[SevenNet-l3i5 (machine-learned potential)] SrAlSi (P-6m2, #187), indium substituting for aluminum, substituted fraction x = 1/8: substitution energy E_sub = 0.40 eV
[PET-OMat-S (machine-learned potential)] Ag3Au3In2 (Pmm2, #25) (remark: doubtful: it relaxed to a cell whose proportions differ from the given one's by over 8%): bulk elastic modulus = 79 GPa
[HSE06] Ca4AsSbO (I4mm, #107): theoretical E_gap = 1.86 eV
[PBE] CoZn (P63/mmc), (10-10) surface, 6.8 Å film: surface energy σ = 1.13 J m-2
[r²SCAN] (010) Ga2AlPAs2 surface (Imm2, #44), 17.8 Å thick film: theoretical smallest valence-to-conduction band gap at the same k-point = 1.820 eV
[PBE+D3(BJ)] CdCl2-type CdBr2, 2D form, 1 ML: ionization potential (IP) = 7.21 eV
[PBE+D3(BJ)] WTaS3Se (P3m1, #156), neutral sulfur-on-tungsten antisite defect, calculated in a cell of 24 atoms: average outward breathing displacement of the defect's nearest neighbours = 0.072 Å, largest displacement of a host atom = 0.144 Å
[LDA (VWN)] WMoSe3S (P3m1, #156): theoretical E_gap = 0.65 eV
[r²SCAN] (11-20) LiNbO3-type MgSiO3 surface, 9.7 Å thick film: surface energy σ = 1.40 J m-2
[PBE] (11-20) ordered Ga0.5Al0.5P surface (P3m1, #156), 7.7 Å thick film: surface energy σ = 0.72 J m-2
[RPBE] In2Ga2Te3Se (Fmm2, #42) (remark: doubtful: it includes the strain energy of another functional's geometry): enthalpy of formation = -0.30 eV per atom
[PBEsol] Sc2AlN3 (Immm, #71), titanium substituting for scandium, substituted fraction x = 1/10: substitution energy E_sub = 0.24 eV
[RPBE+D3] AgAl3 (P4/mmm, #123), silicon substituting for aluminum (next to 4 Ag and 8 Al), biaxial ε∥ = -1% on (001), 16.7% Si: electronic density of states near the Fermi level (within about 0.4 eV) = 0.355 states/eV per atom
[PBEsol] tetragonal MgH2, copper substituting for magnesium, substituted fraction x = 1/16: net μ_spin per cell = 1 μ_B, highest spin moment of any atom = 0.345 μ_B
[PBEsol] ordered Zr0.5Ti0.5Si (Pmn21, #31) (remark: doubtful: it includes the strain energy of another functional's geometry): enthalpy of formation = -0.92 eV per atom
[LDA] MnZnBr4 (P2/m), sheet, 1 layer: EA = 4.90 eV
[PBEsol] antifluorite Rb2S (Fm-3m, #225): lattice parameter along the a axis = 7.666 Å; vs lab value: a = 7.65 Å (antifluorite)
[PBE+D3(BJ)] Ag2CuIn (I-4m2), (100) surface, 6.1 Å film (remark: doubtful: it includes the strain energy of another functional's geometry): surface energy σ = 1.34 J m-2
[WC] (0001) α-quartz SiO2 surface (P3221, #154), 9.1 Å thick film (remark: doubtful: it includes the strain energy of another functional's geometry): surface energy σ = 2.33 J m-2; vs lab value: SiO2 (quartz, P3121): mean surface energy 0.78 J/m² (powder)
[PBEsol] Hf5CP2N2 (Cm, #8): electronic density of states near the Fermi level (within about 0.4 eV) = 0.319 states/eV per atom
[PET-MAD-S 1.6+D3(BJ) (machine-learned potential)] RbK5F6 (C2/m, #12): bulk elastic modulus = 36 GPa
[LDA] NaN3 (C2/m) (remark: doubtful: it includes the strain energy of another functional's geometry): enthalpy of formation = -0.35 eV per atom; vs lab value: NaN3 (R-3m): formation enthalpy 22 kJ/mol (298 K)
[TPSS] ordered Cd0.75Zn0.25S (P1, #1): theoretical largest spacing between adjacent energy levels near the Fermi level = 1.523 eV, theoretical energy separation between the highest filled and lowest empty states = 1.523 eV
[r2SCAN+rVV10] Zr3TaSe8 (P2/m, #10), 2D form, 1 ML: WF = 5.13 eV
[PBE] NbS2, neutral sulfur-on-niobium antisite defect in a sheet, calculated in a cell of 36 atoms (remark: doubtful): electronic density of states near the Fermi level (within about 0.4 eV) = 0.531 states/eV per atom
[PBE] (001) PtPdSe4 surface (P21/c, #14), 8.9 Å thick film (remark: doubtful: it includes the strain energy of another functional's geometry): surface energy σ = 0.49 J m-2
[HSE06] (110) beta-HgS surface, 8.3 Å thick film: EA = 4.57 eV
[PBE] Ge3Si6C (Cm), (010) surface, 3.8 Å film (remark: doubtful: it includes the strain energy of another functional's geometry): surface energy σ = 0.94 J m-2
[PBE+D3(BJ)] WMoSe3Te (P3m1), neutral Se vacancy (site 3 of 6), 36-atom cell: average outward breathing displacement of the defect's nearest neighbours = 0.003 Å, largest displacement of a host atom = 0.070 Å
[PET-MAD-S 1.6 (machine-learned potential)] GeBiSbTe4 (R3m, #160), neutral native germanium interstitial, 28-atom host supercell, chemical potentials taken from the elemental phases (remark: doubtful: it includes the strain energy of another functional's geometry): energy of formation = 1.52 eV
[rSCAN] ordered Sn0.5Ge0.5 (P63mc, #186), neutral oxygen in an interstitial position, 36-atom cell, Ge-rich growth conditions (remark: doubtful: it includes the strain energy of another functional's geometry): energy of formation = -1.44 eV
[r²SCAN] CuI (P3m1, #156), 2D form, 2-layer: effective mass of electrons = 0.35 mₑ